Simulation summary

1. ordered CsRb2Au3Sb1.5As0.5 (space group Pm): DFT (PBEsol) calculated band gap E_g 1.00 eV
2. BaMnN3, (100) film, roughly 8 angstroms thick, using the ordered phase's crystallographic axes, outermost manganese atoms replaced by technetium: DFT (PBEsol) mean nearest-neighbour distance 1.754 angstrom, height difference Δz between the highest and lowest atoms 7.119 angstrom, distance from a substituent to the closest unsubstituted atom of the slab 1.784 angstrom
3. CdSnPSb (space group P1), Bi substituting for Sn, 1 in 10: r2SCAN meta-GGA a 6.275 angstrom, cell length b 6.271 angstrom, c 7.518 angstrom, average nearest-neighbor distance at the 4-coordinate dopant site 2.840 angstrom, lattice volume change on a per-atom basis 1.185 %
4. YPt2Al(11-20) (space group R-3m), 4.3 Å thick film: MS-PBEl (remark: doubtful: it includes the strain energy of another functional's geometry) surface energy σ 1.50 J m-2
5. TiBi (space group P4/nmm), sheet, 3L: rev-vdW-DF2 average DOS within approximately ±0.2 eV of the Fermi level 0.829 states/eV per atom
6. Pt2Ni(001) (space group I4/mmm), 16.5 Å thick film: rVV10 E_vac − E_F 5.78 eV
7. Ta2Mn2NbNi (space group C2/m): r2SCAN meta-GGA density 12.17 g/cm³, mean nearest-neighbour distance 2.567 angstrom, average nearest-neighbor distance around Nb (CN = 6) 2.441 angstrom, average nearest-neighbor distance around Mn (CN = 6) 2.461 angstrom
8. BaRuIrAs2 (space group I-4m2): DFT (PBEsol) E_form -0.70 eV/atom